single Ir adatom at an Al-substituted B-type step of Ir(111), with every second edge atom replaced by Al by transition-state theory on r²SCAN+rVV10 (remark: this method missed its lab check on barriers; the adatom is metastable, as it's lower once it enters or rearranges the surface; the program warned about an electronic state; the added element's arrangement is assumed; the prefactor is assumed, and may be tenfold off; only a scale, as the barrier is under 3 kT) → kex,down per path (T = 25 °C) 2e+11 s⁻¹, kex,down per path (T = 100 °C) 3.2e+11 s⁻¹, kex,down per path (T = 250 °C) 5.6e+11 s⁻¹, kex,down per path (T = 400 °C) 7.6e+11 s⁻¹
single Cu adatom at an Ni-substituted B-type step of Cu(111), with every second edge atom replaced by Ni by transition-state theory on r²SCAN+rVV10 (remark: this method missed its lab check on barriers; the added element's arrangement is assumed; the prefactor is assumed, and may be tenfold off) → kex,down per path (T = 25 °C) 1.1e+07 s⁻¹, kex,down per path (T = 100 °C) 1.3e+08 s⁻¹, kex,down per path (T = 250 °C) 2e+09 s⁻¹, kex,down per path (T = 400 °C) 9.2e+09 s⁻¹
a single Ag adatom at an A step (with a square microfacet) of Co(0001) by transition-state theory on r²SCAN+rVV10 with RPBE's prefactor (remark: this method missed its lab check on barriers; the prefactor is assumed, and may be tenfold off) → kex,down per path (T = 25 °C) 1200 s⁻¹, kex,down per path (T = 100 °C) 72000 s⁻¹, kex,down per path (T = 250 °C) 7.6e+06 s⁻¹, kex,down per path (T = 400 °C) 1e+08 s⁻¹
single adatom of Rh at a step of type A (square microfacet) on Ru(0001) by transition-state theory on PBEsol (remark: the same calculation in r2SCAN+rVV10 missed its lab check on barriers; the prefactor is assumed, and may be tenfold off) → kex,down per path (T = 25 °C) 2.1 s⁻¹, kex,down per path (T = 100 °C) 590 s⁻¹, kex,down per path (T = 250 °C) 370000 s⁻¹, kex,down per path (T = 400 °C) 1.3e+07 s⁻¹
lone Mo adatom on stepped Rh(111) at the B step (triangular microfacet) by transition-state theory on PBEsol (remark: the same calculation in r2SCAN+rVV10 missed its lab check on barriers; the adatom is metastable, as it's lower once it enters or rearranges the surface; the prefactor is assumed, and may be tenfold off; only a scale, as the barrier is under 3 kT) → kex,down per path (T = 25 °C) 4.7e+11 s⁻¹, kex,down per path (T = 100 °C) 7e+11 s⁻¹, kex,down per path (T = 250 °C) 1.1e+12 s⁻¹, kex,down per path (T = 400 °C) 1.4e+12 s⁻¹